With DFT-HSE06, we obtain for the C3≡Si• center with its central Si replaced by N near the polar-face 4H-SiC/SiO<sub>2</sub> interface (interface 1 (SiO<sub>2</sub> on the silicon face, (0001), of 4H-SiC), 0.8 Å into the 4H-SiC) (remark: one site in one model; shallow levels aren't counted) a stable charge with the Fermi level at the VBM of 4H-SiC of 1 e and a stable charge with the Fermi level at the CBM of 4H-SiC of 0.00 e.